First-principles data

TiNbFe2 (space group P4/mmm) / r²SCAN / Ti local moment -0.84 Bohr magnetons / Nb local moment -0.55 Bohr magnetons / Fe local moment 1.83 Bohr magnetons
Ag3Al4Ba2Ge (space group P-4m2, no. 115) / r²SCAN / imaginary dielectric function ε2 (interband only) at 3 eV 11 / imaginary dielectric function ε2 (interband only) at 5 eV 5.2
CsVS2 (space group C2/c) / r2SCAN+rVV10 / mean atoms-in-molecules (AIM) basin volume for Cs 37.9 Å^3 / mean atoms-in-molecules (AIM) basin volume for V 11.1 Å^3 / mean atoms-in-molecules (AIM) basin volume for S 33.9 Å^3
Br4Cl2Rb2Ta (space group C2/m, no. 12) / r2SCAN+rVV10 / n-type DOS effective mass 4.5 mₑ / effective DOS Nc (T = 300 K) 2.4e+20 per cm³ / E(next same-spin CB) − E(lowest CB) 0.06 eV / effective mass of holes 16 mₑ / valence-band density-of-states effective mass 12 mₑ / effective density of states at the valence band edge at 300 K 1.1e+21 per cm³
La2MgNi4As3 (space group P-4m2) / r²SCAN / real part of the dielectric function at 633 nm 5.1 / imaginary permittivity ε″ at 633 nm 15
IrLa4Pt (space group C2/m, no. 12) / r²SCAN / Bader partial charge averaged over La sites 1.10 e / Bader partial charge averaged over Ir sites -2.26 e / Bader partial charge averaged over Pt sites -2.15 e
Cl6CrGd (space group C2, no. 5) / r2SCAN+U+rVV10 / in-plane effective electron mass m*e,∥ 6.8 mₑ / n-type DOS effective mass 4.5 mₑ / effective DOS Nc (T = 300 K) 2.4e+20 per cm³ / E(next same-spin CB) − E(lowest CB) 0.05 eV / energy separation to the opposite-spin conduction band minimum 1.12 eV / effective mass of holes 3.7 mₑ
In9La3Pd2 (space group Immm, no. 71) / r²SCAN / G 33.2 GPa / E 85.2 GPa / Poisson coefficient 0.28 / crystallographic density Dx 7.94 g/cm³ / bulk modulus under hydrostatic loading 64.0 GPa / AU 0.67
PtAl2 (space group Pnma) / r²SCAN / ωp 5.54 eV / r.m.s. Fermi speed 8.17 ×10⁵ m/s / interconnect figure of merit ρλ 13.9 ×10⁻¹⁶ Ω m² / lowest free-carrier plasma energy 5.31 eV / highest plasma frequency ωp in any direction 5.87 eV / best-axis ρλ 12.9 ×10⁻¹⁶ Ω m²
Zr3Fe5Co3Al (space group R3m) / r²SCAN / ωp 2.62 eV / r.m.s. Fermi speed 2.26 ×10⁵ m/s / interconnect figure of merit ρλ 19.6 ×10⁻¹⁶ Ω m² / lowest free-carrier plasma energy 2.61 eV / highest plasma frequency ωp in any direction 2.65 eV / best-axis ρλ 19.6 ×10⁻¹⁶ Ω m²
Al5Ir6Mn (space group Cmmm, no. 65) / r²SCAN / elastic stiffness C11 430 GPa / elastic stiffness C12 138 GPa / elastic stiffness C13 170 GPa / elastic stiffness C22 432 GPa / elastic stiffness C23 167 GPa / elastic stiffness C33 399 GPa
GaS5Y5 (space group C2/m, no. 12) / r²SCAN / volume 24 Å³/atom
Cu2FeSe4 (space group Imma, no. 74) / r²SCAN / Cu 3d projected DOS at the Fermi level (states/eV per Cu atom) 0.26 / Fe 3d projected DOS at the Fermi level (states/eV per Fe atom) 0.50 / Se 4p projected DOS at the Fermi level (states/eV per Se atom) 0.49
CrLi2O2 (space group Immm, no. 71) / r2SCAN+U / net spin moment 0.0 μB/atom
Na2O13P2V3 (space group Pccn, no. 56) / r2SCAN+U / magnetic polarization J 0.046 T
ErPrRb2Te4 (space group P2/m, no. 10) / r2SCAN+rVV10 / electron effective mass m* 0.52 mₑ
Cu5Pd12Sr2 (space group R-3m, no. 166) / r²SCAN / Vzz at the Sr nucleus 4.04 ×10²¹ V/m² / (Vxx − Vyy)/Vzz at the Sr site 0.00 / unsigned quadrupole coupling constant (QCC) of Sr 29.8 MHz / highest-frequency Sr NQR line 4.96 MHz
C5H13N3O3 (space group P-1, no. 2) / r2SCAN+rVV10 / 2p-projected electron count per N site in the occupied bands 3.3 / barycentre of the filled part of the N 2p band referenced to the valence band edge Ev -5.76 eV
GaRhSc4Zn2 (space group R-3m, no. 166) / r²SCAN / elastic stiffness C11 168 GPa / elastic stiffness C12 69.0 GPa / elastic stiffness C13 51.7 GPa / elastic stiffness C33 192 GPa / elastic stiffness C44 45.8 GPa / elastic stiffness C14 -18.2 GPa
AsPSb2 (space group Pm, no. 6) / r2SCAN+rVV10 / unscreened Drude plasma frequency ħω_p 2.13 eV / lowest-energy plasmon 17.31 eV / solar absorptance αs (opaque) 36 % / light transmittance τv of a 10 nm layer 12 % / spectral width of the hyperbolic regime 0.00 eV / mean imaginary part of the interband dielectric function from 800 to 2500 nm 49
C4H7ON (space group P-1) / r2SCAN+rVV10 / energy separation between the two highest valence bands 0.02 eV
Au4CaCd2 (space group I4/mmm, no. 139) / r²SCAN / unscreened Drude plasma frequency ħω_p 5.64 eV / minimum unscreened plasma energy over polarizations 5.40 eV / LSPR quality factor −ε′/ε″ (λ = 633 nm) 0.63 / solar absorptance αs (opaque) 30 % / light transmittance τv of a 10 nm layer 23 % / spectral width of the hyperbolic regime 0.00 eV
AgBr7Cs2 (space group I4/mmm, no. 139) / r2SCAN + spin-orbit coupling / Eg (r2SCAN+SOC) 0.14 eV
Au3Ca2Ge4Zn (space group P-4m2, no. 115) / r²SCAN / closest Au–Ge contact distance 2.49 angstrom / closest Zn–Ge contact distance 2.60 angstrom / closest Ca–Ge contact distance 3.21 angstrom